First-principles data

With r2SCAN on r2SCAN+rVV10 geometries, we obtain for an O atom (bonded to C and Ti; accepting 2 H bonds from O; one of 4 alike) of intact adsorbed Ti(OiPr)4 on α-Al2O3 (0001) (hydroxylated, bridging OH: 15.3 nm⁻²) (surface coverage 0.73 nm⁻²) an initial-state Bader charge of O (no core hole) of -1.17 e, a Bader charge of O with the core hole (hole charge included) of -0.71 e, an adsorbate Bader electron gain in the core-hole state (overstates charge transfer) of 0.11 and a difference between the highest and lowest initial-state O 1s shifts of like atoms of 0.43 eV.